Crystal; Theory; Remark; Result
c-BN(001)–TaB₂ interface; DFT-r2SCAN; -; interfacial energy 4.00 J/m²
cubic NbFeSb(100)/cubic SrTiO₃(100) heterojunction; r2SCAN+rVV10 with HSE06 band edges; -; "VBO (film relative to the substrate) 2.47 eV; CBO (film relative to the substrate) 0.39 eV"
GaN(0001̄)–Ni₅Ga₃ interface; DFT-r2SCAN; -; interfacial energy 1.62 J/m²
crystalline HfAlN2 on amorphous ZrO2 with 7 O/nm² between them; r2SCAN with HSE06 band edges; "a learned potential made the glass; doubtful"; p-type Schottky barrier 2.67 eV